DFT results

Pd replacing Ir (11-fold site) in Sc<sub>2</sub>Hf<sub>2</sub>Ir<sub>3</sub> (space group R-3m) (site fraction 1/21) was studied in HSE, where its density of states within about 0.4 eV of the Fermi level equals 0.258 states/eV per atom.
A neutral Ni-on-Si antisite in CaNi3Si2 (space group P6/mmm) (36-atom cell) was studied in HSE, where its density of states within about 0.4 eV of the Fermi level equals 0.395 states/eV per atom.
Within MS0, Cd substituting for Zn in LaZnIn (space group P63mc) (1 in 8) is found to have a density of states within about 0.4 eV of the Fermi level of 0.290 states/eV per atom.
Within r2SCAN+SOC, Cd substituting for Sc (next to 2 In, 2 Mg and 8 Sc) in MgSc6In (space group P4/mmm) (1 in 24) is found to have a density of states within about 0.4 eV of the Fermi level of 1.333 states/eV per atom.
N replacing S in Y<sub>2</sub>TeS (space group P6<sub>3</sub>/mmc) (site fraction 1/8) was studied in rVV10, where its density of states within about 0.4 eV of the Fermi level equals 0.323 states/eV per atom.
Sc<sub>2</sub>PdAu (space group P4/mmm) was studied in HSE, where its density of states within about 0.4 eV of the Fermi level equals 0.530 states/eV per atom.
Within r²SCAN, Y<sub>5</sub>Sc<sub>4</sub>In<sub>4</sub> (space group P-1) is found to have a density of states within about 0.4 eV of the Fermi level of 0.980 states/eV per atom.
Within optPBE-vdW, Zn replacing Al in LaNiAl (space group P2<sub>1</sub>/c) (site fraction 1/8) is found to have a density of states within about 0.4 eV of the Fermi level of 0.734 states/eV per atom.
Nb4AlC3 (space group P63/mmc) was studied in vdW-DF-cx, where its density of states within about 0.4 eV of the Fermi level equals 0.313 states/eV per atom.
MgRuIrGe (space group F-43m) was studied in GGA-PBEsol, where its density of states within about 0.4 eV of the Fermi level equals 0.468 states/eV per atom.
Ag substituting for Ru in hcp Ru (space group P63/mmc) (6.25% Ag) was studied in r²SCAN, where its density of states within about 0.4 eV of the Fermi level equals 0.903 states/eV per atom.
Ta2Au (space group P4/nmm) was studied in r²SCAN, where its density of states within about 0.4 eV of the Fermi level equals 0.646 states/eV per atom.
V substituting for Ta in ZrTaS2Te2 (space group P3m1) (1 in 4) was studied in r2SCAN+D3(BJ), where its density of states within about 0.4 eV of the Fermi level equals 0.340 states/eV per atom, its spin polarisation near the Fermi level equals 11.52 %, its net spin moment of the cell equals 3.053 μB and its largest spin moment on one atom equals 2.205 μB.
Within HSE, Ti<sub>5</sub>NbNi<sub>6</sub>Ag<sub>3</sub> (space group Cm) (distant dopant pair) is found to have a density of states within about 0.4 eV of the Fermi level of 0.565 states/eV per atom.
NaBaTa<sub>2</sub>O<sub>6</sub> (space group C2/m) was studied in HSE12s, where its density of states within about 0.4 eV of the Fermi level equals 0.154 states/eV per atom.
Ta<sub>2</sub>NbMoB<sub>4</sub> (space group Amm2) was studied in LDA, where its density of states within about 0.4 eV of the Fermi level equals 0.326 states/eV per atom.